Calculated properties

| Crystal | Symmetry | System | Theory | Remark | Result |
|---|---|---|---|---|---|
| W2Pt4Ni3 | - | (100) film, about 8 Å thick (on the ordered crystal's own axes), with Cu for the outermost Ni | DFT-PBEsol | - | mean distance to the closest neighbouring atom 2.515 Å; vertical distance between the top and bottom atoms 6.574 Å; substituent–host nearest-neighbor distance in the film 2.537 Å |
| Mo-Pt compound MoPt2 | #71 | (001) facet, 12.4 Å film | DFT (r2SCAN) | - | density of states within about 0.2 eV of the Fermi energy 0.828 states/eV per atom |
| zirconium tungsten germanide (Zr2WGe2) | #127 | niobium-on-zirconium substitution, 1 in 12 | DFT (r2SCAN) | - | length of lattice vector a 6.805 Å; c lattice constant 3.805 Å; mean dopant–neighbour distance over the 6 closest atoms 2.746 Å; relative change in mean atomic volume -0.816 % |
| VNbCSn | #164 | - | DFT (r2SCAN) | - | length of lattice vector a 3.192 Å; c lattice constant 13.36 Å |
| Sc4C2SSe | #187 | silicon-on-carbon substitution, 1 in 8 | BLYP | - | density of states within about 0.4 eV of the Fermi energy 0.140 states/eV per atom |
| palladium platinum cobalt germanide (PdPtCo2Ge2) | #99 | aluminum-on-germanium substitution (next to 4 Co, 1 Pd and 4 Pt), 1 in 8 | hybrid DFT (HSE06) | - | density of states within about 0.4 eV of the Fermi energy 0.233 states/eV per atom; spin polarization P close to the Fermi level -4.12 %; net spin magnetisation per cell 9.717 Bohr magnetons; largest atomic spin magnetic moment 1.506 Bohr magnetons |
| Sr2MnSi2O7 | #113 | neutral silicon on the manganese site, 48-atom cell | EV93 | doubtful: the moment doesn't fit the electron count, so bands are partly filled on this k-mesh | net spin magnetisation per cell 14.07 Bohr magnetons; largest atomic spin magnetic moment 4.304 Bohr magnetons |
| potassium lithium oxide (KLiO) | #64 | (110) facet, 12.8 Å film | hybrid DFT (HSE06) | - | calculated direct band gap 2.575 eV |